crystal & case & functional & remark & bond dissociation energy at 0 K [eV] \\
\hline
fragmentation of BeF into beryllium and fluorine atoms in the vapor phase & - & r2SCAN-D4//ωB97X-D3(BJ) & not checked against measurements & 6.11 \\
gas-phase dissociation Ti(vinyl)Cl3 → TiCl3 + C2H3 & - & r2SCAN-D4//ωB97X-D3(BJ) & not checked against measurements & 2.62 \\
gas-phase dissociation SiEtF2 → SiF2 + C2H5 & - & B2GP-PLYP-D3(BJ)//ωB97X-D3(BJ) & not checked against measurements & 1.63 \\
gas-phase dissociation Ga(C5Me5) → Ga + C5Me5 & - & r2SCAN-D4//ωB97X-D3(BJ) & not checked against measurements & 3.28 \\
gas-phase dissociation SiH3(NHtBu) → SiH2(NHtBu) + H & - & r2SCAN-D4//ωB97X-D3(BJ) & not checked against measurements & 3.61 \\
gas-phase dissociation EtCOMe → CH3CH2C(O)CH2 + H & parent molecule: 2-butanone & CCSD(T)//ωB97X-D3(BJ) & not checked against measurements & 4.10 \\
unimolecular decomposition of FeI2(CO)(g) to FeI(CO)(g) and I(g) & - & PBE0-D3(BJ)//ωB97X-D3(BJ) & not checked against measurements & 2.22 \\
the gas-phase dissociation SOI2 → SOI + I & - & CCSD(T)//ωB97X-D3(BJ) & not checked against measurements & 1.00 \\
reaction RhCl2(NH2)(g) → RhCl2(g) + NH2(g) & - & PBE0-D3(BJ)//ωB97X-D3(BJ) & not checked against measurements; a ground state's spin is unsure & 2.09 \\
unimolecular decomposition of C2Cl4(g) to CCl2CCl(g) and Cl(g) & parent molecule: tetrachloroethylene & CCSD(T)//ωB97X-D3(BJ) & not checked against measurements & 3.79 \\
bond scission in a free Ag(PH3) molecule yielding Ag and PH3 & - & r2SCAN-D4//ωB97X-D3(BJ) & not checked against measurements & 0.32 \\
the gas-phase dissociation ZnF(acac) → ZnF + acac & acac: acetylacetonato & r2SCAN-D4//ωB97X-D3(BJ) & not checked against measurements & 4.00 \\
the gas-phase dissociation IrF2Cl2 → IrFCl2 + F & - & r2SCAN-D4//ωB97X-D3(BJ) & not checked against measurements & 3.81 \\
the gas-phase dissociation GeH(OMe)2 → Ge(OMe)2 + H & - & B2GP-PLYP-D3(BJ)//ωB97X-D3(BJ) & not checked against measurements & 1.02 \\
unimolecular decomposition of SbClBr2(g) to SbBr2(g) and Cl(g) & - & ωB97M-V//ωB97X-D3(BJ) & not checked against measurements & 3.27 \\
gas-phase dissociation MeC≡CMe → CH3CC + CH3 & parent molecule: 2-butyne & CCSD(T)//ωB97X-D3(BJ) & not checked against measurements & 5.35 \\
the gas-phase dissociation SFCl → SF + Cl & - & B2GP-PLYP-D3(BJ)//ωB97X-D3(BJ) & not checked against measurements & 2.67 \\
the gas-phase dissociation AlMe2(PH3) → AlMe(PH3) + CH3 & - & ωB97M-V//ωB97X-D3(BJ) & not checked against measurements & 2.00 \\
the gas-phase dissociation Sb(OH)2 → Sb(OH) + OH & - & PBE0-D3(BJ)//ωB97X-D3(BJ) & not checked against measurements & 3.31 \\
reaction HOCO(g) → CO(g) + OH(g) & parent molecule: hydroxyformyl radical & ωB97M-V//ωB97X-D3(BJ) & not checked against measurements & 1.01 \\
gas-phase dissociation SiCl2(NMe2) → SiCl(NMe2) + Cl & - & ωB97M-V//ωB97X-D3(BJ) & not checked against measurements & 2.58 \\
the gas-phase dissociation C2HCl3 → CCl2 + CHCl & parent molecule: trichloroethylene & B2GP-PLYP-D3(BJ)//ωB97X-D3(BJ) & not checked against measurements; a ground state's spin is unsure & 5.90 \\
unimolecular decomposition of MoH2F3(g) to MoHF3(g) and H(g) & - & B2GP-PLYP-D3(BJ)//ωB97X-D3(BJ) & not checked against measurements & 1.66 \\
gas-phase dissociation HfCp2(NH2)2 → HfCp2(NH2) + NH2 & - & ωB97M-V//ωB97X-D3(BJ) & not checked against measurements & 3.75 \\
unimolecular decomposition of MoSF4(g) to MoSF3(g) and F(g) & - & ωB97M-V//ωB97X-D3(BJ) & not checked against measurements & 4.29 \\
unimolecular decomposition of SnBr3I(g) to SnBr2I(g) and Br(g) & - & r2SCAN-D4//ωB97X-D3(BJ) & not checked against measurements & 2.85 \\
the gas-phase dissociation pyrimidine → C4H3N2 (SMILES [c]1cncnc1) + H & - & r2SCAN-D4//ωB97X-D3(BJ) & not checked against measurements & 4.61 \\
gas-phase dissociation GeF4(SMe2) → GeF3(SMe2) + F & - & r2SCAN-D4//ωB97X-D3(BJ) & not checked against measurements & 4.95 \\
the gas-phase dissociation SeF3 → SeF2 + F & - & CCSD(T)//ωB97X-D3(BJ) & not checked against measurements & 2.59 \\
gas-phase dissociation IrMeF3 → IrF3 + CH3 & - & PBE0-D3(BJ)//ωB97X-D3(BJ) & not checked against measurements; a ground state's spin is unsure & 2.20 \\
gas-phase dissociation NiF(acac) → NiF + acac & acac: acetylacetonato & r2SCAN-D4//ωB97X-D3(BJ) & not checked against measurements; an electronic state is unsure & 4.53 \\
gas-phase dissociation MeNHNH2 → NH2NHCH2 + H & parent molecule: methylhydrazine & PBE0-D3(BJ)//ωB97X-D3(BJ) & not checked against measurements & 3.75 \\